Task: estimate the HSE06 result for a Ta_Hf-Si_Hf pair in hafnium dioxide (Pca2_1) (charge -2, spin 1/2, about C1 symmetry, nucleus: Si with 3 O at 1.75 to 1.83 Å, part of the defect, 3.6 Å from the atom with the most spin) (remark: the electron may be partly the host's own).
Answer: ∫(ρ↑ − ρ↓) dV over the atom's Voronoi cell 0.000 electrons